Simulation summary

Task: estimate the r2SCAN+rVV10 result for Fr2Rh3Se4 (Fmmm, no. 69).
Answer: magnetic moment 0.00 μB per atom

Q: What does r2SCAN give for Pt4Ga3Ge (Pm, no. 6)?
A: The C46 is -0.8 GPa.

Task: estimate the r2SCAN+rVV10 result for Y5SiTe5 (C2/m, no. 12).
Answer: interband ε2 at 3 eV 8.5 and interband ε2 at 5 eV 8.3

Q: What does r2SCAN give for GaTi2V2Se8 (Imm2, no. 44)?
A: The electron effective mass m* is 0.95 mₑ.

Q: What does r2SCAN give for Mg6Ga8Al (R-3, no. 148)?
A: The ħω_p (intraband, unscreened) is 5.99 eV, the minimum principal-axis bare plasma energy ħω_p,min is 5.87 eV, the lowest plasmon energy is 13.15 eV, the plasmonic FOM (−Re ε/Im ε) at 633 nm is 1.7, the solar absorptance αs (opaque) is 17 % and the VLT (10 nm film) is 19 %.

Q: What does r2SCAN give for Mg2VO3(PO4) (Cm)?
A: The electron effective mass along b is 8.5 mₑ, the me* (24° from c*) is 11 mₑ and the electron effective mass me* at 8° to [10−1] is 14 mₑ.

Task: estimate the r2SCAN with spin–orbit coupling result for SrZnGe2O6 (C2/c).
Answer: hole-band spin splitting 0.00 meV, valence-band spin-splitting strength αv 0.00 eV Å, conduction-electron spin splitting 0.00 meV and conduction-band spin-splitting coefficient α 0.00 eV Å

Q: What does r2SCAN give for CrRhPt2 (P4/mmm) (remark: metallic, and in good metals electrons carry most of the heat)?
A: The Pugh's ductility index (B/G) is 1.91, the longitudinal elastic wave velocity (vl) is 5.04 km s⁻¹, the transverse speed of sound is 2.80 km s⁻¹, the Debye velocity is 3.12 km s⁻¹, the θ_Debye is 382 K and the κ_min is 1.0 W m⁻¹ K⁻¹.

Task: estimate the r2SCAN+rVV10 result for C5H8NO3PS (P2_1/c, no. 14).
Answer: mh* at 22° from [101] 4.4 mₑ and hole eff. mass (b direction) 5.0 mₑ

Q: What does r2SCAN give for BaMg6Al3 (P2_1/c, no. 14)?
A: The N_5d(EF) of Ba in states/(eV·Ba atom) is 0.80 and the N_3p(EF) of Al in states/(eV·Al atom) is 0.49.

Q: What does r2SCAN give for LaGaO2S (P4mm)?
A: The lanthanum electric field gradient (Vzz) is 2.88 ×10²¹ V/m², the EFG asymmetry parameter η at the La site is 0.00, the size of the La NMR quadrupolar coupling CQ is 14.3 MHz, the La NQR frequency ν_NQR (highest line) is 3.07 MHz, the gallium electric field gradient (Vzz) is 0.28 ×10²¹ V/m² and the EFG asymmetry parameter η at the Ga site is 0.00.

Task: estimate the r2SCAN result for UZr3N4 (P2/c, no. 13).
Answer: magnetic moment 0.00 μB per atom

Task: estimate the r2SCAN result for NiB4 (Cm, no. 8).
Answer: C11 472 GPa, C12 107 GPa, C13 111 GPa, C22 416 GPa, C23 118 GPa and C33 449 GPa

Task: estimate the r2SCAN result for V12As7 (P-6, no. 174).
Answer: magnetic moment 0.03 μB per atom

Q: What does r2SCAN+rVV10 give for InGaTe (P3m1, no. 156)?
A: The ħω_p (intraband, unscreened) is 5.22 eV, the minimum principal-axis bare plasma energy ħω_p,min is 4.97 eV, the lowest plasmon energy is 13.91 eV, the plasmonic FOM (−Re ε/Im ε) at 633 nm is 0.34, the solar absorptance αs (opaque) is 35 % and the VLT (10 nm film) is 12 %.

Q: What does r2SCAN give for Mg5In4Ga (P4/mmm)?
A: The N_5s(EF) of In in states/(eV·In atom) is 0.098, the N_5p(EF) of In in states/(eV·In atom) is 0.42, the N_4s(EF) of Ga in states/(eV·Ga atom) is 0.11 and the N_4p(EF) of Ga in states/(eV·Ga atom) is 0.49.

Task: estimate the r2SCAN result for ordered PtCd0.5Zn0.5 (P4/mmm, no. 123).
Answer: N_5d(EF) of Pt in states/(eV·Pt atom) 0.18, N_4d(EF) of Cd in states/(eV·Cd atom) 0.008 and N_3d(EF) of Zn in states/(eV·Zn atom) 0.009

Task: estimate the r2SCAN+rVV10 result for alpha-TcCl3.
Answer: in-plane (ab) hole effective mass 21 mₑ

Task: estimate the r2SCAN result for RhIrP (F-43m, no. 216).
Answer: ε1 at 633 nm 1.9 and absorptive part ε2 of the complex permittivity for 633 nm light 14

Q: What does r2SCAN+rVV10 give for Ba4Pd (P2/m, no. 10)?
A: The product of resistivity and electron mean free path along the least favourable axis is 97.9 ×10⁻¹⁶ Ω m² and the spin polarization P of the electric current is -10 %.

Q: What does r2SCAN give for Hf3Zr3FeAl2 (P-62m, no. 189)?
A: The hafnium electric field gradient (Vzz) is 3.55 ×10²¹ V/m², the EFG asymmetry parameter η at the Hf site is 0.91, the size of the Hf NMR quadrupolar coupling CQ is 289 MHz, the Hf NQR frequency ν_NQR (highest line) is 56.5 MHz, the zirconium electric field gradient (Vzz) is -8.78 ×10²¹ V/m² and the EFG asymmetry parameter η at the Zr site is 0.36.

Q: What does r2SCAN shifted to the HSE06 gap with spin–orbit coupling give for PbSnS2 (Pmc2_1, no. 26)?
A: The calculated absorption onset energy minus bandgap is 0.56 eV, the direct absorption onset at α = 10 μm⁻¹ is 1.84 eV, the direct absorption coefficient at 589 nm is 18 per μm and the ideal solar cell efficiency for a 0.5 μm thick absorber with direct absorption only is 16.4 %.

Q: What does r2SCAN+rVV10 give for BaNi (P6_3/mmc, no. 194)?
A: The mean interband ε″ (800–2500 nm) is 21.

Task: estimate the r2SCAN result for Sr2Rh3AuSn4 (P-4m2, no. 115).
Answer: product of resistivity and electron mean free path along the least favourable axis 36.2 ×10⁻¹⁶ Ω m²